Computed values

According to r2SCAN, Sc2PtIn in P4/mmm has a DOS(E<sub>F</sub>) of 0.69 per eV per atom.

According to r2SCAN+rVV10, K<sub>3</sub>AgS<sub>2</sub> in R-3c has an electron effective mass for density of states calculations of 0.49 m_e, a 300 K effective density of conduction-band states N<sub>C</sub> of 8.5e+18 cm^-3, an energy of the next conduction band above the lowest one of 1.00 eV, a m<sub>h</sub> of 8.2 m_e, a density of states effective mass of holes of 15 m_e and a N<sub>V</sub> (300 K) of 1.4e+21 cm^-3.

According to HSE06, Mg<sub>4</sub>Mo<sub>2</sub>O<sub>9</sub> in C2/c has a size of the largest magnetic moment inside any molybdenum atomic sphere of 0.47 μB.

According to r2SCAN+U, KBaFeO<sub>3</sub> in Cmce has a bulk-to-shear modulus ratio of 2.49, a P-wave velocity V<sub>P</sub> of 4.55 km s⁻¹, a S-wave velocity V<sub>S</sub> of 2.32 km s⁻¹, an average speed of sound of 2.60 km s⁻¹, a Θ<sub>D</sub> of 296 K and a minimum lattice thermal conductivity of 0.75 W/m·K.

At the r2SCAN+rVV10 level, C<sub>13</sub>H<sub>17</sub>BrO<sub>3</sub> in P2<sub>1</sub> shows a nearest-neighbour H–O distance of 0.97 angstrom, a nearest-neighbour C–H distance of 1.08 angstrom, a nearest-neighbour C–C distance of 1.34 angstrom and a nearest-neighbour C–Br distance of 1.90 angstrom.

At the r2SCAN+U+rVV10 shifted to the HSE06 gap level, FrTi2Br7 in P21/m shows a calculated offset of the absorption onset above the band gap of 0.03 eV, an optical absorption edge at 10 μm⁻¹ (direct transitions only) of 3.82 eV, a 589 nm absorption coefficient due to k-conserving transitions of 0.00 per μm and an ideal PCE at 0.5 μm absorber thickness (direct transitions only) of 5.1 %.

At the r2SCAN level, Ag5AsSe6 in C2/m shows a nearest-neighbour Ag–Se distance of 2.61 angstrom and a nearest-neighbour As–Se distance of 2.66 angstrom.

According to r2SCAN+rVV10, C<sub>16</sub>H<sub>32</sub>N<sub>2</sub>O<sub>9</sub> in C2 has a G-modulus of 12.0 GPa, a modulus of elasticity in tension of 30.8 GPa, a transverse contraction ratio of 0.28, a crystal density of 1.59 g cm⁻³, a bulk modulus under hydrostatic loading of 22.9 GPa and an elastic anisotropy index Aᵁ of 0.53.

According to r2SCAN, Fe2Ni9Rh in P4/mmm has an average interband contribution to Im(ε) in the 800–2500 nm range of 39.

At the r2SCAN level, DyPdGe in Pmmn shows a DOS(E<sub>F</sub>) of 0.31 per eV per atom.

According to r2SCAN+rVV10, NaBaScBr<sub>6</sub> in P-31c has an average net Bader charge per Na atom of 0.87 e, an average net Bader charge per Ba atom of 1.60 e, an average net Bader charge per Sc atom of 1.95 e and an average net Bader charge per Br atom of -0.74 e.

At the r2SCAN+rVV10 level, C<sub>16</sub>H<sub>13</sub>ClO<sub>2</sub> in P2<sub>1</sub> shows a 3p-projected electron count per Cl site in the occupied bands of 5.1 and an occupied Cl 3p band centre relative to the VBM of -3.61 eV.

At the HSE06 level, V<sub>3</sub>SBr<sub>4</sub>Cl<sub>3</sub> in Cm shows a calculated electronic band gap of 2.38 eV.

According to r2SCAN, Mg<sub>2</sub>Ag<sub>8</sub>Ga in C2/m has a zz component of the Mg electric-field-gradient tensor in its principal axis system of 0.19 ×10²¹ V/m², a (V<sub>xx</sub> − V<sub>yy</sub>)/V<sub>zz</sub> at the Mg site of 0.10, an absolute value of the nuclear quadrupole coupling constant of magnesium of 0.911 MHz, a frequency of the uppermost Mg NQR line of 0.273 MHz, a zz component of the Ga electric-field-gradient tensor in its principal axis system of 0.95 ×10²¹ V/m² and a (V<sub>xx</sub> − V<sub>yy</sub>)/V<sub>zz</sub> at the Ga site of 0.62.

At the r2SCAN+rVV10 level, Er<sub>5</sub>Sb<sub>3</sub> in P6<sub>3</sub>/mcm (remark: 4f moments left out) shows a log-log slope of magnetic moment versus volume of 3.20 and a bulk modulus under hydrostatic loading of 76.8 GPa.

At the r2SCAN level, Mg2NiAu8 in Immm shows an average Bader volume per Mg atom of 5.5 Å^3, an average Bader volume per Ni atom of 10.9 Å^3 and an average Bader volume per Au atom of 21.0 Å^3.